Simulation summary

DFT (PBE) run on SbScSeTe2, 2D sheet (remark: doubtful) finished: ionization energy = 5.79 eV
HSE06 hybrid DFT run on SeTeW, 2D sheet (remark: doubtful) finished: ionization energy = 4.94 eV
DFT (PBE) run on Bi3SbSe6, 2D sheet (remark: doubtful) finished: ionization energy = 5.83 eV
DFT (PBEsol) run on ordered GaSe0.25S0.75, 2D sheet, uniaxially strained in-plane by -1.6%, normal to a shortest lattice vector (remark: doubtful) finished: ionization energy = 6.19 eV
DFT (PBE) run on AgCl, sheet finished: ionization energy = 6.77 eV
HSE06@PBE run on bismuth trisulfide (Bi2S3), 2D sheet finished: ionization energy = 6.77 eV
PW91 run on S2SeSn3Te3, 2D sheet (remark: doubtful) finished: ionization energy = 5.52 eV
PBEsol+D3(BJ)+SOC run on indium(II) telluride (InTe), 2D sheet finished: ionization energy = 4.91 eV
r2SCAN meta-GGA run on NbReS4, 2D sheet finished: ionization energy = 5.96 eV
r2SCAN meta-GGA run on CuF2, sheet finished: ionization energy = 7.99 eV
PBE+D3 run on bismuth(III) telluride (Bi2Te3), 2D sheet finished: ionization energy = 5.38 eV
PW91 run on ordered W0.5Mo0.5Se2, 2D sheet, both in-plane lattice constants changed by +2% finished: ionization energy = 5.36 eV
DFT (PBEsol) run on MoSSe, sheet, +2% biaxial strain in its plane finished: ionization energy = 5.66 eV
DFT-LDA run on I6PbSn, 2D sheet finished: ionization energy = 6.34 eV
optB88-vdW run on GeBi2Te4, sheet (remark: doubtful) finished: ionization energy = 5.56 eV
DFT (PBEsol) run on SiP, sheet, +1% biaxial strain in its plane finished: ionization energy = 5.83 eV
r2SCAN+D3(BJ) run on BiSbSe3, 2D sheet finished: ionization energy = 5.85 eV
DFT (PBE) run on ordered In0.5Ga0.5Te, 2D sheet (remark: doubtful) finished: ionization energy = 5.33 eV
DFT (PBE) run on Mo2SSe3, sheet (remark: doubtful) finished: ionization energy = 5.30 eV
DFT-LDA run on SSeSn, 2D sheet (remark: doubtful) finished: ionization energy = 6.43 eV
HSEsol run on MoSeTe, 2D sheet (remark: doubtful) finished: ionization energy = 5.22 eV
DFT (PBE) run on thallous oxide (Tl2O), 2D sheet, both in-plane lattice constants changed by -3% finished: ionization energy = 4.77 eV
DFT (PBE) run on YLuCl6, sheet finished: ionization energy = 8.33 eV
HSE06@PBE run on zirconium(IV) molybdate (ZrMo2O8), 2D sheet, both in-plane lattice constants changed by +0.5% finished: ionization energy = 9.96 eV